{"formula": "crystalline TiWN₂ deposited on amorphous HfO₂, with 2 O/nm² at the interface", "xc": "r2SCAN meta-GGA", "remark": "a learned potential made the glass", "Φm,vac (separated metal slab) [eV]": 4.749, "ideal work of separation with unrelaxed surfaces [J/m2]": 3.787}
{"formula": "largely disordered BaMg on amorphous Al2O3 with 2 O/nm² between them", "xc": "r2SCAN meta-GGA", "remark": "a learned potential made the glass", "Φm,vac (separated metal slab) [eV]": 2.613, "ideal work of separation with unrelaxed surfaces [J/m2]": 2.272}
{"formula": "crystalline Nb₃TiC₄ deposited on amorphous ZrO₂, with 7 O/nm² at the interface", "xc": "r2SCAN meta-GGA", "remark": "a learned potential made the glass", "Φm,vac (separated metal slab) [eV]": 5.585}
{"formula": "Pb₃Tc deposited on amorphous HfO₂", "xc": "r2SCAN meta-GGA", "remark": "a learned potential made the glass", "Φm,vac (separated metal slab) [eV]": 3.907, "ideal work of separation with unrelaxed surfaces [J/m2]": 0.263}
{"formula": "Ru₃Pt deposited on amorphous HfO₂", "xc": "r2SCAN meta-GGA", "remark": "a learned potential made the glass", "Φm,vac (separated metal slab) [eV]": 4.731, "ideal work of separation with unrelaxed surfaces [J/m2]": 1.904}
{"formula": "crystalline Mo₃NbC₄ deposited on amorphous Al₂O₃, with 4.5 O/nm² at the interface", "xc": "r2SCAN meta-GGA", "remark": "a learned potential made the glass", "Φm,vac (separated metal slab) [eV]": 5.157}
{"formula": "crystalline MoRe on amorphous HfO2 with 2 O/nm² between them", "xc": "r2SCAN meta-GGA", "remark": "a learned potential made the glass", "Φm,vac (separated metal slab) [eV]": 5.171, "ideal work of separation with unrelaxed surfaces [J/m2]": 3.676}
{"formula": "Al₃Cd deposited on amorphous HfO₂", "xc": "r2SCAN meta-GGA", "remark": "a learned potential made the glass", "Φm,vac (separated metal slab) [eV]": 4.135, "ideal work of separation with unrelaxed surfaces [J/m2]": 2.013}
{"formula": "HfNb deposited on amorphous HfO₂", "xc": "r2SCAN meta-GGA", "remark": "a learned potential made the glass", "Φm,vac (separated metal slab) [eV]": 3.604, "ideal work of separation with unrelaxed surfaces [J/m2]": 3.745}
{"formula": "crystalline Hf deposited on amorphous HfO₂", "xc": "r2SCAN meta-GGA", "remark": "a learned potential made the glass", "Φm,vac (separated metal slab) [eV]": 4.163, "ideal work of separation with unrelaxed surfaces [J/m2]": 4.254}
{"formula": "crystalline CdSc deposited on amorphous HfO₂", "xc": "r2SCAN meta-GGA", "remark": "a learned potential made the glass", "Φm,vac (separated metal slab) [eV]": 3.316, "ideal work of separation with unrelaxed surfaces [J/m2]": 3.290}
{"formula": "largely disordered IrMg deposited on amorphous Al₂O₃, with 7 O/nm² at the interface", "xc": "r2SCAN meta-GGA", "remark": "a learned potential made the glass", "Φm,vac (separated metal slab) [eV]": 3.647}